According to r²SCAN, AgZnF6 (space group P-31c) has a net spin moment of 0.00 μB/atom.
According to r²SCAN+U, SrLaFeRuO6 (space group Pc) has a net spin moment of 0.00 μB/atom.